CrWMo2O12 [P4] by revPBE (remark: doubtful: it includes the strain energy of another functional's geometry) -> energy of mixing from WMoO6 and CrMoO6 in the P4cc structure 18.09 meV/atom